{"formula": "manganese rhodium oxide (MnRhO4)", "sg": "P2_1/c, monoclinic", "xc": "r²SCAN+U", "bulk modulus [GPa]": 236}
{"formula": "lanthanum manganese copper nitride (La2MnCuN)", "sg": "P4/mmm, tetragonal", "xc": "DFT (r2SCAN)", "states at the Fermi level [per eV per atom]": 0.75}
{"formula": "LaPtCu2 intermetallic", "sg": "R3m, rhombohedral", "xc": "DFT (r2SCAN)", "field gradient Vzz (La) [×10²¹ V/m²]": -10.4, "field gradient's asymmetry (La)": 0.00, "quadrupole coupling size (La) [MHz]": 52.0, "highest NQR line (La) [MHz]": 11.1}
{"formula": "Ni6GaAl2 intermetallic", "sg": "P-3m1, trigonal", "xc": "DFT (r2SCAN)", "absorption of a small sphere in water (400 to 700 nm) [μm²/μm³]": 25, "absorption of a small sphere in water (700 to 1350 nm) [μm²/μm³]": 5.7}